Y₂ScIn (Imm2, orthorhombic)
functional: DFT (r2SCAN)
plasma energy ħω_p: 2.97 eV
Fermi-surface rms average of v_F: 3.13 ×10⁵ m/s
resistivity–mean free path product (ρλ): 18.6 ×10⁻¹⁶ Ω m²
plasma frequency along the direction where it is lowest: 2.52 eV
largest principal plasma frequency: 3.39 eV
product of resistivity and electron mean free path along the most favourable axis: 15.7 ×10⁻¹⁶ Ω m²